Compound & Space group & Functional & Result \\
\hline
trigonal Cs$_3$AgHg$_2$F$_9$ & P$\bar{3}$m1 & DFT-r2SCAN & shortest Ag–F bond length 2.23 angstrom; shortest Hg–F bond length 2.28 angstrom; shortest Cs–F bond length 3.19 angstrom \\
trigonal CsRbHfF$_6$ & P$\bar{3}$1c & DFT-r2SCAN & shortest Hf–F bond length 2.01 angstrom; shortest Rb–F bond length 2.81 angstrom; shortest Cs–F bond length 3.01 angstrom \\
monoclinic CsMgScSe$_3$ & P2$_1$/m & r2SCAN+rVV10 & shortest Mg–Se bond length 2.49 angstrom; shortest Sc–Se bond length 2.61 angstrom; shortest Cs–Se bond length 3.56 angstrom \\
monoclinic Na$_3$Mn$_2$TiS$_6$ & C2/m & DFT-r2SCAN & shortest Ti–S bond length 2.43 angstrom; shortest Mn–S bond length 2.48 angstrom; shortest Na–S bond length 2.81 angstrom \\
TiMnB4 & P6/mmm & DFT-r2SCAN & shortest B–B distance 1.74 angstrom; shortest Mn–B bond length 2.31 angstrom; shortest Ti–B bond length 2.36 angstrom \\
orthorhombic Nb$_3$O$_7$Cl & Pnma & DFT-r2SCAN & shortest Nb–O bond length 1.80 angstrom; shortest Nb–Cl bond length 2.63 angstrom \\
rhombohedral Pd$_4$Ga$_3$Si & R3 & DFT-r2SCAN & shortest Pd–Si bond length 2.44 angstrom; shortest Pd–Ga bond length 2.55 angstrom \\
trigonal Sr$_2$Au$_7$Ga$_{12}$ & P$\bar{3}$ & DFT-r2SCAN & shortest Au–Ga bond length 2.60 angstrom; shortest Sr–Au bond length 3.32 angstrom \\
trigonal RbAu$_3$S$_2$ & P$\bar{3}$m1 & r2SCAN+rVV10 & shortest Au–S bond length 2.34 angstrom; shortest Rb–S bond length 3.63 angstrom \\
triclinic KMnTiS$_3$ & P$\bar{1}$ & DFT-r2SCAN & shortest Mn–S bond length 2.28 angstrom; shortest Ti–S bond length 2.47 angstrom; shortest K–S bond length 3.14 angstrom \\
Cu9Ag & Cmmm & DFT-r2SCAN & shortest Cu–Cu distance 2.51 angstrom; shortest Cu–Ag bond length 2.58 angstrom \\
tetragonal Zr$_8$Mn & I4/mmm & DFT-r2SCAN & shortest Zr–Zr distance 3.13 angstrom; shortest Zr–Mn bond length 3.14 angstrom \\
C13H14ClN & P21 & r2SCAN+rVV10 & shortest H–N bond length 1.04 angstrom; shortest C–H bond length 1.08 angstrom; shortest C–C distance 1.33 angstrom; shortest H–Cl bond length 2.07 angstrom \\
trigonal CrTeI & P3m1 & r2SCAN+rVV10 & shortest Cr–Te bond length 2.70 angstrom; shortest Cr–I bond length 2.82 angstrom \\
Ni2AuGa2 & P4/mbm & DFT-r2SCAN & shortest Ni–Ga bond length 2.43 angstrom; shortest Ni–Au bond length 2.71 angstrom \\
tetragonal Pt$_2$MnGa & P4/mmm & DFT-r2SCAN & shortest Pt–Ga bond length 2.71 angstrom; shortest Pt–Mn bond length 2.71 angstrom \\